Calculated properties

Au2Hg2Pt4Zr in No. 44 by DFT-r2SCAN (remark: doubtful: the cell and its end members may not have kept one structure) => energy of mixing from ZrPt4Au4 and ZrPt4Hg4 in the I4/mmm structure -2.062 meV/atom
Au3HgPt4Zr in No. 42 by MACE-MPA-0 (machine-learned potential) (remark: doubtful: the cell and its end members may not have kept one structure) => energy of mixing from ZrPt4Au4 and ZrPt4Hg4 in the I4/mmm structure -9.674 meV/atom